| Crystal | Space group | Functional | Remark | Heat of formation [eV/atom] |
|---|---|---|---|---|
| ZrGa7 | Fm-3m | DFT-PBEsol | - | -0.20 |
| tetragonal BeCuAuSiSe4 | I-4 | PET-OMAD-S (machine-learned potential) | - | -0.29 |
| Ga6P2AsSb3 | P3m1 | AM05 | - | -0.19 |
| orthorhombic CaSnPb3S5 (calcium tin lead sulfide) | Imm2 | DFT-HSE06 | - | -0.87 |
| monoclinic SnPb4SeTe4 | C2/m | DFT-r2SCAN | - | -0.49 |
| trigonal AgAuTe2 (silver gold telluride) | P3m1 | DFT-PBEsol | - | 0.10 |
| Mg3Cd3Se5Te | P3m1 | PET-OMAD-S (machine-learned potential) | - | -0.85 |
| tetragonal ZrNb2CN2 | I4mm | r2SCAN+SOC | doubtful: it includes the strain energy of another functional's geometry | -1.26 |
| rhombohedral Tl3SbS3 | R3m | optB88-vdW | doubtful: it includes the strain energy of another functional's geometry | -0.45 |
| SrAgZn2Si2 | P-3m1 | BEEF-vdW | - | -0.09 |
| trigonal Hf3NbGa2N2 (hafnium niobium gallium nitride) | P3m1 | BEEF-vdW | - | -0.97 |
| orthorhombic NaMg2InSe2S2 | Fmm2 | r2SCAN+D3(BJ) | doubtful: it includes the strain energy of another functional's geometry | -1.30 |